Within optB88-vdW//r2SCAN+rVV10, SnCl4 adsorbed on Si(100)-(2×1) with H-Si-Si-H surface dimers (one H per dimer atom) (lateral cell area: 1.18 nm²) (remark: not checked against measurements) is found to have a molecular ΔE_ads (negative for binding) of -0.50 eV.

An F atom (bonded to C; one of 6 alike) of intact adsorbed hexafluorobutadiene on bare RuAl (110) substrate (θ = 1.00 nm⁻²) was studied in PBEsol ΔSCF on r2SCAN+rVV10 geometries (remark: not checked against measurements; at best metastable, as a reacted form is lower), where its core-level shift (CLS) of F 1s, after addition of the surface's pre-adsorption work function, with respect to F bonded to C and 1.31 Å from its heavy neighbour in the free C4F6 molecule equals -3.97 eV.

Within RPBE on rescaled r2SCAN geometries, F trapped at a vacancy of Ti in TiSi2 [Cmcm] (F next to 1 Si, host Si displaced off the lattice sites, including the vacancy's formation, F taken from HF with release of H2, removed Ti referred to the pure element) (remark: not checked against measurements) is found to have a solution energy without ZPE correction of 4.26 eV and an impurity solution energy after r2SCAN zero-point correction of 4.21 eV.

the Σ33(225)[1-10] symmetric tilt GB in fcc Cu was studied in DFT-r2SCAN (remark: not checked against measurements), where its ideal work of cleavage of the bulk crystal on the GB planes equals 3.68 J m-2.

Within RPBE on PBEsol geometries, substitutional Ar on the Ir site at the 1/2⟨110⟩ 60° dislocation in Ir [Fm-3m, cubic] (1/2⟨110⟩(111) slip system, dislocation line along ⟨110⟩, one defect every 8.1 Å along the dislocation) (remark: the same calculation in r2SCAN missed its lab check in other metals) is found to have a dislocation binding energy Eb (Eb > 0 means attraction) of 2.20 eV.

a bilayer of MoSSe (S-Mo-Se from the bottom) on MoSe2 sliding from AbA BaB to AbA CbC stacking (site letters run upward, cations lowercase and anions uppercase, layers constrained to equal in-plane lattice constants) was studied in r2SCAN+rVV10 (remark: not checked against measurements), where its lattice constant equals 3.267 Å, its biaxial strain in the MoSe2 layer equals -1.06 %, its biaxial strain of the MoSSe (S-Mo-Se from the bottom) layer equals 0.98 %, its magnitude of the electrostatic potential step across a lone MoSSe layer on this lattice equals 0.733 V, its change in the electrostatic potential step (top vacuum minus bottom vacuum) equals -17.2 mV and its switchable vertical polarization in 2D (half the absolute difference in areal dipole density between the two states) equals 0.076 pC/m.

Within HSE06-D3(BJ)//r2SCAN+rVV10, the reaction Ru(PhEt)(Et-chd·H)* + H2 → RuH(PhEt)(Et-chd·H)* + H* (with that H on an atom that held the fragment) on Cu2O(100) with 5.6 bridging OH per nm² (a model of copper's native oxide), carrying the product of O-H* + Ru(PhEt)(Et-chd) → O-Ru(PhEt)(Et-chd·H)* (lateral cell area: 1.43 nm²) (remark: not checked against measurements; a product has no bond to the surface, and might desorb; other bonds change too) is found to have a reaction energy before product desorption, relative to the separated reactants of -1.30 eV.

Within DFT-r2SCAN, wurtzite Al0.67Sc0.33N with Y on 8.33% of the cation sites ((0001) film at +3% biaxial strain, one quasi-random Al28Sc16Y4N48 cell) (remark: the same calculation in r2SCAN+rVV10 missed its lab check) is found to have an ε∞,⊥ of 5.26 and an ion-clamped dielectric constant parallel to c of 5.54.

the second transition state in the aqueous cleavage of the Si-N bond of SiH3-NHSiH3 (a cluster model of hydrogen-rich nitride or polysilazane) by water (helped by H3PO4) (3 further explicit waters, etchant at 1 mol/L, associative path; at this point: Si-N breaks and H transfer) was studied in ωB97M-V/SMD//B3LYP-D4, where its bond order (Wiberg) of the Si–N linkage to the departing fragment equals 0.33, its intrinsic atomic orbital partial charge on the central silicon atom equals 0.95 e and its leaving N atom charge (IAO) equals -0.95 e.

OH adsorbed on hydroxylated β-Ga2O3(010), with 5.8 terminal OH and 5.8 bridging OH per nm² (molecular adsorption, coverage 0.73 nm⁻²) was studied in rev-vdW-DF2//r2SCAN+rVV10 (remark: not checked against measurements), where its adsorption energy E_ads (negative = exothermic) equals -1.18 eV.

an O vacancy near the interface of orthorhombic Hf0.5Zr0.5O2(100) on amorphous SiO2 (0.7 Å into the amorphous SiO2 from interface 2, at a site bonded to 1 Hf + 1 Si, Fermi level at the VBM of orthorhombic Hf0.5Zr0.5O2, against O2 molecules) was studied in DFT-HSE06 (remark: one site in one model; includes a wider rearrangement of the stack; probably a metastable form; not checked against measurements), where its defect formation energy in charge state +2 equals -4.30 eV.

A Ga atom (bonded to 4 O at 1.83 to 1.86 Å) in a-InGaZnO4 obtained at a quenching rate of 270 K ps⁻¹ (undefected host, quenched structure no. 8) was studied in DFT-r2SCAN (remark: such values missed their lab check; a learned potential made the glass), where its gallium-71 quadrupolar coupling C_Q equals -19.2 MHz and its EFG tensor asymmetry equals 0.05.

CH3C(CH2)NH2_ads → CH2C(CH2)NH2_ads + H_ads on silicon-terminated NiSi2(111) was studied in rev-vdW-DF2 (remark: this method missed its lab check), where its intrinsic activation energy of the surface step, from the adsorbed reactant equals 0.60 eV and its apparent activation energy relative to the gas-phase reactant equals -0.54 eV.

A15 Mo3Ge was studied in LAK (remark: not checked against measurements), where its SF, summed over both spins equals 32.6 Å⁻², its vF (Fermi-surface average) equals 6.64 ×10⁵ m/s and its DOS at EF equals 0.468 states/(eV atom).

Within CCSD(T)//ωB97X-D3(BJ), the gas-phase dissociative ionization e⁻ + BCl(OtBu) → BCl + OtBu⁺ (rearranged) + 2 e⁻ (remark: not checked against measurements) is found to have a 0 K thermochemical threshold energy of 10.05 eV.

a vacuum-separated HfO2 (111) slab containing 5 cation planes and constructed from the nonpolar orthorhombic structure (space group Pbcn) (indexed in a 4.9 × 5.7 × 5.2 Å basis, double-sided replacement of oxygen with NH, 2 per side per 48 Å² cell) was studied in one-shot HSE06 on r2SCAN+rVV10 orbitals and geometries (remark: not checked against measurements; it may have no barrier to the lower form; sensitive to the arrangement of H; only metastable), where its ionization energy shift with respect to the bare film (referenced to the bulk band edge, average of both faces) equals -0.94 eV.